At the r²SCAN level, Mg5Ni3Mn2O9 in P4/mmm shows a total magnetic moment per atom of 0.00 μB/atom.